compound  symmetry  system  functional  remark  result
Os$_4$NdB$_4$ (100)  P4$_2$/n, #86  outermost layer half a plane of Nd, subsurface Os  r2SCAN  -  displacement of surface neodymium atoms away from the middle of the slab -0.26 angstrom
Pt$_3$MnO$_6$ (100)  Cmmm, #65  outermost layer half a plane of Pt, subsurface 2 O  r2SCAN  -  displacement of surface platinum atoms away from the middle of the slab -0.43 angstrom
beryllium (Be)  P6$_3$/mmc, #194  (0001)-oriented surface, outermost layer Be, subsurface Be  r2SCAN  -  displacement of surface beryllium atoms away from the middle of the slab 0.08 angstrom
Ba4CaS5  R-3m  (10-110) surface, ending in Ba4CaS5 over Ba4CaS5  r2SCAN+rVV10  -  displacement of surface barium atoms away from the middle of the slab 0.01 angstrom; displacement of surface calcium atoms away from the middle of the slab -0.30 angstrom
kagome FeSn  P6/mmm  (10-10) surface, ending in half a plane of FeSn over Sn  r2SCAN  -  displacement of surface iron atoms away from the middle of the slab -0.27 angstrom; displacement of surface tin atoms away from the middle of the slab 0.06 angstrom
Zn$_2$IrCa (001)  Cmcm, #63  outermost layer Zn, subsurface CaIr  r2SCAN  -  displacement of surface zinc atoms away from the middle of the slab -0.11 angstrom
Rb$_3$BAs$_2$ (110)  C2/c, #15  outermost layer RbAs, subsurface Rb  r2SCAN+rVV10  -  displacement of surface arsenic atoms away from the middle of the slab -0.30 angstrom; displacement of surface rubidium atoms away from the middle of the slab 0.09 angstrom
tetragonal Ca4AsNSe(110) surface  I4mm  terminated by a half layer of Ca over Ca2AsNSe  r2SCAN  -  displacement of surface calcium atoms away from the middle of the slab -0.35 angstrom
VTiSrO$_5$ (110)  C2/c, #15  outermost layer O, subsurface SrV  r2SCAN  -  displacement of surface oxygen atoms away from the middle of the slab -0.32 angstrom
KGdPdO3  C2/m  (001) surface, ending in K over O  r2SCAN  -  displacement of surface potassium atoms away from the middle of the slab -0.20 angstrom
ScIr3B2  P6/mmm  (11-21) surface, ending in half a plane of Ir over ScIr2B2  r2SCAN  -  displacement of surface iridium atoms away from the middle of the slab -0.60 angstrom
nickel trifluoride (NiF$_3$)  R$\bar{3}$, #148  (10$\bar{1}$1)-oriented surface, outermost layer half a plane of Ni, subsurface F  r2SCAN+U  The electron affinity lies outside the usual range, so it may be wrong  displacement of surface nickel atoms away from the middle of the slab -1.61 angstrom
Ir$_8$Fe$_3$ (113)  C2/m, #12  outermost layer Ir8Fe3, subsurface Ir8Fe3  r2SCAN  -  displacement of surface iron atoms away from the middle of the slab 0.00 angstrom; displacement of surface iridium atoms away from the middle of the slab -0.06 angstrom
VSr$_2$O$_4$Cl (010)  Pbcm, #57  outermost layer Sr, subsurface 2 O  r2SCAN  -  displacement of surface strontium atoms away from the middle of the slab -0.36 angstrom
Zn$_2$GeAs$_4$ (100)  Pnma, #62  outermost layer As, subsurface Zn$_2$GeAs  r2SCAN  -  displacement of surface arsenic atoms away from the middle of the slab 0.05 angstrom
CrTi$_4$Si$_3$ (100)  I4/mcm, #140  outermost layer Ti, subsurface Si  r2SCAN  -  displacement of surface titanium atoms away from the middle of the slab -0.06 angstrom
HgAg$_2$SiSe$_2$S$_2$ (100)  C2, #5  outermost layer half a plane of Ag, subsurface Se  r2SCAN  -  displacement of surface silver atoms away from the middle of the slab -1.21 angstrom
magnesium niobate (MgNb$_2$O$_6$)  P4$_2$/mnm, #136  (100)-oriented surface, outermost layer 3 O, subsurface MgNb$_2$  r2SCAN  -  displacement of surface oxygen atoms away from the middle of the slab 0.08 angstrom
HoCuSi  P63/mmc  (10-10) surface, ending in half a plane of Ho over CuSi  r2SCAN  -  displacement of surface holmium atoms away from the middle of the slab -0.15 angstrom
C$_7$H$_9$Cl$_4$Hg$_2$NO (100)  P$\bar{1}$, #2  outermost layer H$_2$Cl, subsurface CCl, H, C, C, N and Hg$_2$C$_3$H$_3$  r2SCAN+rVV10  -  displacement of surface chlorine atoms away from the middle of the slab 0.27 angstrom
perovskite calcium iridate (001)  -  outermost layer 2 O, subsurface O  r2SCAN  -  displacement of surface oxygen atoms away from the middle of the slab -0.06 angstrom
hafnium titanate (HfTiO$_4$)  P$\bar{1}$, #2  ($\bar{1}$11)-oriented surface, outermost layer O, subsurface O and O  r2SCAN  -  displacement of surface oxygen atoms away from the middle of the slab 0.07 angstrom
Ir$_3$Si$_4$ (001)  Pnma, #62  outermost layer Si, subsurface Ir (out of IrSi), half a plane of Ir, Si, Si, Si (out of IrSi), Ir and Si  r2SCAN  -  displacement of surface silicon atoms away from the middle of the slab -0.31 angstrom
Co2Si-type distrontium germanide (100)  -  outermost layer Sr, subsurface Sr  r2SCAN  -  displacement of surface strontium atoms away from the middle of the slab -0.57 angstrom